DFT results

Compound & Space group & Functional & Result \\
\hline
intermetallic Cr$_4$Ru & I4/m, tetragonal & MACE-MPA-0 (machine-learned potential) & G$_H$ 104.4 GPa; polycrystalline Young's modulus (Hill) 268.4 GPa; C11 345.1 GPa; C12 144.7 GPa; C13 132.8 GPa; C33 364.1 GPa \\
calcium zinc antimonide Ca$_2$ZnSb$_2$ & C2/m, monoclinic & SevenNet-l3i5 (machine-learned potential) & G$_H$ 12.33 GPa; polycrystalline Young's modulus (Hill) 33.23 GPa; Poisson's ratio (Voigt–Reuss–Hill average) 0.347; longitudinal acoustic velocity (polycrystalline average) 3.356 km/s; v$_t$ (polycrystal) 1.625 km/s; Debye temperature (elastic) 179.8 K \\
GeLiP & P6$_3$mc, hexagonal & PET-MAD-S 1.6 (machine-learned potential) & G$_H$ 27.49 GPa; polycrystalline Young's modulus (Hill) 68.90 GPa; C11 122.3 GPa; C12 25.85 GPa; C13 30.07 GPa; C33 45.68 GPa \\
intermetallic LaZnGa & C2/m, monoclinic & PET-OMat-S (machine-learned potential) & G$_H$ 36.04 GPa; polycrystalline Young's modulus (Hill) 87.63 GPa; relative total energy (Imm2 phase taken as zero) -3.68 meV/atom; Poisson's ratio (Voigt–Reuss–Hill average) 0.216; longitudinal acoustic velocity (polycrystalline average) 3.873 km/s; v$_t$ (polycrystal) 2.332 km/s \\
molybdenum chromium palladium nitride Mo$_2$CrPdN & P4/mmm, tetragonal & MACE-MPA-0 (machine-learned potential) & G$_H$ 83.72 GPa; polycrystalline Young's modulus (Hill) 225.2 GPa; C11 478.8 GPa; C12 152.0 GPa; C13 159.5 GPa; C33 315.3 GPa \\
intermetallic La$_2$AgGa & Fm-3m, cubic & PET-OMAD-S (machine-learned potential) & G$_H$ 6.57 GPa; polycrystalline Young's modulus (Hill) 18.93 GPa; C11 54.70 GPa; C12 53.32 GPa; C44 18.69 GPa; Poisson's ratio (Voigt–Reuss–Hill average) 0.441 \\
Ti6In2N & P4/mmm & PET-OMat-S (machine-learned potential) & G$_H$ 47.28 GPa; polycrystalline Young's modulus (Hill) 125.5 GPa; C11 173.9 GPa; C12 106.1 GPa; C13 98.15 GPa; C33 142.2 GPa \\
zirconium molybdenum carbide Zr$_4$MoC$_4$ & I4/m, tetragonal & PET-OMat-S (machine-learned potential) & G$_H$ 136.3 GPa; polycrystalline Young's modulus (Hill) 331.3 GPa; C11 385.0 GPa; C12 105.0 GPa; C13 94.91 GPa; C33 387.5 GPa \\